Computed values

| Compound | Symmetry | System | Functional | Remark | Principal ¹¹B hyperfine value (smallest in size) [MHz] | Principal ¹¹B hyperfine value (middle in size) [MHz] | Principal ¹¹B hyperfine value (largest in size) [MHz] | Core-polarization part of the isotropic ¹¹B hyperfine coupling [MHz] |
|---|---|---|---|---|---|---|---|---|
| BN | F-43m | C on N's site next to a vacancy of N, charge -1, spin 1/2, about Cs symmetry, nucleus: B with 3 N at 1.53 to 1.60 Å, with the most spin | hybrid DFT (HSE06) | in a test radical the isotropic part was over 25% off the all-electron value | 171 | 173 | 234 | -24.2 |